First-principles data

PBEsol+D3(BJ) gives GaAl₃As₄ (Pm) ([001], [100] shear strain component = +1.5%) a hole mass (harmonic mean over directions) of 0.203 m_e.
Measurements on unstrained SiC (4H, P63mc) find a hole mass of 1 m_e (300 K). GFN1-xTB (tight binding) gives 21R-silicon carbide ([112̄0], [11̄00] shear strain component = +6.75%) a hole mass (harmonic mean over directions) of 1.008 m_e.
TPSS predicts that Ba₂LaTaO₆ (C2/m) (remark: doubtful) has a hole mass (harmonic mean over directions) of 1.545 m_e.
PW91 gives a freestanding sheet of W₂MoTe₂SSe₃ (in-plane ε_xx = ε_yy = +1.5%) (remark: doubtful) a hole mass (harmonic mean over directions) of 0.499 m_e.
LDA predicts that Pb₅SeTe₄ (R3̄m) (-1.5% [112̄0] uniaxial strain) (remark: doubtful: the gap is so narrow that the bands may be inverted) has a hole mass (harmonic mean over directions) of 0.073 m_e.
vdW-DF predicts that ScPb₂TaO₆ (Amm2) (remark: doubtful) has a hole mass (harmonic mean over directions) of 1.652 m_e.
GFN1-xTB (tight binding) gives WMoSe4 (P-6m2) (+2.4% biaxial strain in the (0001) plane) a hole mass (harmonic mean over directions) of 0.589 m_e, an energy relative to the unstrained cell of 11.81 meV/atom and a mean in-plane stress, positive in tension of 3.925 GPa.
PBE gives Li₄ZrS₃O (Cmc2₁) (+0.8% [100] uniaxial strain) a hole mass (harmonic mean over directions) of 1.206 m_e, an energy relative to the unstrained cell of 0.140 meV/atom and a uniaxial stress, positive in tension of 0.401 GPa.
rVV10 predicts that WMo₃Se₅Te₃ (P3m1) (remark: doubtful: the gap is so narrow that the bands may be inverted) has a hole mass (harmonic mean over directions) of 1.062 m_e.
rev-vdW-DF2 predicts that a sheet of CaH4ZnO4 (-1% biaxial strain in its plane) (remark: doubtful) has a hole mass (harmonic mean over directions) of 1.255 m_e.
BLYP+D3 gives Si₂N₂O (disilicon dinitride oxide) (Cmc2₁) (-2% [100] uniaxial strain) (remark: doubtful) a hole mass (harmonic mean over directions) of 2.507 m_e.
PBE gives SrPbF₄ (R3̄m) a hole mass (harmonic mean over directions) of 5.212 m_e, a shear modulus (Hill average) of 26.00 GPa, a Young's modulus (Hill average) of 68.91 GPa, an elastic constant C11 of 99.15 GPa and an elastic constant C12 of 47.42 GPa.